| compound | symmetry | functional | remark | formation energy [eV/atom] | observed |
|---|---|---|---|---|---|
| Y6Cd2AlIn3 | I4mm | r²SCAN-L | doubtful: it includes the strain energy of another functional's geometry | -0.46 | - |
| Mo2N | Pnnm | PBEsol | - | -0.41 | Mo2N (phase not stated): formation enthalpy -19.5 kcal/mol (298 K) |
| LiAg3ZrSe4 | P-43m | HSE06 | - | -0.84 | - |
| HfTa3CN3 | Pm-3m | PBEsol | - | -1.18 | - |
| IrCu3Ag2 | P-3m1 | LDA | - | 0.13 | - |
| Hf<sub>2</sub>NbRh<sub>6</sub>Zn<sub>3</sub> | Immm | PET-OMat-S (machine-learned potential) | - | -0.71 | - |
| WRe2S2Se4 | Cm | HSE06+D3(BJ) | - | -0.50 | - |
| C<sub>2</sub>HfNb<sub>2</sub> | R-3m | PBEsol | - | -0.74 | - |
| pseudocubic P<sub>4</sub>Si<sub>3</sub> | P-43m | PBEsol | - | -0.13 | - |
| ordered MgSe<sub>0.25</sub>Te<sub>0.75</sub> | R3m | HSE06 | - | -1.12 | - |
| CHfMo<sub>3</sub>N<sub>3</sub> | Amm2 | r²SCAN+SOC | doubtful: it includes the strain energy of another functional's geometry | -0.58 | - |
| AuCsMgS<sub>2</sub> | Cmme | MACE-MPA-0 (machine-learned potential) | - | -1.06 | - |